First-principles data

Calculations on KMoO₃F in P2₁/m with HSE06 yield a high-frequency dielectric constant of 2.80, a frequency of the softest optical mode at the Brillouin-zone center of 63 cm-1 and a wavenumber of the highest vibrational mode at the Brillouin zone center with TO–LO splitting of 1031 cm-1.
With r2SCAN+rVV10, for the best-conducting or the mean polarisation, we obtain for SrAc₂Te₂Se in Immm a lowest plasmon energy ħω_p (highest-conductivity or averaged polarization) of 1.89 eV.
Calculations on Mo5GaGe2 in I4/mcm with r2SCAN yield a cell volume per atom of 15.0 Å³ per atom.
With G0W0 from r2SCAN, we obtain for CaMn₂As₂ in P3̄m1 (start: r²SCAN) a G0W0 quasiparticle band gap (r2SCAN starting point) of 0.91 eV, a spin-conserving Eg^dir (G0W0/r²SCAN) of 1.92 eV, an energy separation between spin-up and spin-down conduction band edges from one-shot GW on r2SCAN of 0.00 eV and a VBM spin splitting from G0W0 with an r2SCAN starting point of 0.00 eV.